Simulation summary

uncovered (111) face of In$_2$O$_3$ in its bixbyite form, F atom (in F5Mo; bonded to Mo, and to In of the surface; F-Mo 2.07 Å, F-surface In 2.17 Å) of reacted MoF6 (split into F5MoO (with O from the slab, on In) and F (on In)), surface coverage 0.56 nm⁻²
functional: r2SCAN on r2SCAN+rVV10 geometries
remark: other products may be lower
ground-state QTAIM charge of F: -0.75 e
final-state partial charge on F from Bader analysis, including the charge of the core hole: -0.02 e
number of electrons gained by the adsorbate on core-hole formation from Bader analysis, which overestimates the charge transfer: 0.30

V (#229), F interstitial, lowest-energy site, F coordinated by 6 V
functional: r²SCAN
remark: run without spin, though r2SCAN would give the crystal moments
partial charge on fluorine from Bader analysis: -0.87 e
F Bader volume: 7.8 Å^3

an extra F atom in amorphous Al60Ti40, in one cell, at the highest saddle of the easiest endless path, with nearby atoms Al 2.01, Al 2.04, Ti 2.06, Ti 2.26, Ti 2.30 Å away
functional: r²SCAN
remark: a learned potential made the glass
F net atomic charge (Bader partitioning): -1.02 e
partial atomic volume Ω_F (rough estimate): 7.8 Å^3
change in the cell's magnetic moment on adding F: -0.66 Bohr magnetons
displacement of the most displaced host atom (Al): 0.51 angstrom

trimethylsilylated α-cristobalite SiO$_2$(101) (2.4 OSiMe3/nm², 2.4 OH/nm²), F atom (bonded to Si; one of 2 alike) of intact adsorbed SiF2, surface coverage 0.61 nm⁻²
functional: r2SCAN on r2SCAN+rVV10 geometries
remark: one of several forms of this termination; at best metastable, as a reacted form is lower
ground-state QTAIM charge of F: -0.87 e
final-state partial charge on F from Bader analysis, including the charge of the core hole: -0.06 e
number of electrons gained by the adsorbate on core-hole formation from Bader analysis, which overestimates the charge transfer: 0.13
initial-state F 1s CLS range over like atoms (max − min): 0.21 eV